Computed values

* calcium nitride hydride (Ca<sub>2</sub>NH) (space group R-3m): PBEsol energy of formation -0.90 eV/atom
* Al<sub>2</sub>GeSe (space group I-42d): rSCAN (remark: doubtful: it includes the strain energy of another functional's geometry) energy of formation -0.45 eV/atom
* AuRhS<sub>2</sub> (space group R-3m): PBEsol energy of formation -0.43 eV/atom
* SnP2 (space group Pa-3): optB88-vdW (remark: doubtful: it includes the strain energy of another functional's geometry) energy of formation 0.01 eV/atom
* Mo<sub>2</sub>RuCu (space group Fm-3m): BEEF-vdW energy of formation 0.42 eV/atom
* PtCu<sub>2</sub>Al (space group I-4m2): MACE-MPA-0 (machine-learned potential) energy of formation -0.49 eV/atom
* K<sub>4</sub>CdAsP (space group R3m): PBEsol energy of formation -0.36 eV/atom
* Sc<sub>6</sub>AlSnC<sub>2</sub> (space group Fm-3m): r2SCAN energy of formation -0.85 eV/atom